Crystal  Space group  System  Functional  Remark  Formation energy [eV]
In$_{3}$GaSe$_{4}$  R3m, rhombohedral  neutral Se vacancy (site 3 of 4), 32-atom supercell, referenced to the pure elements  PBEsol+D3  doubtful: it includes the strain energy of another functional's geometry  2.82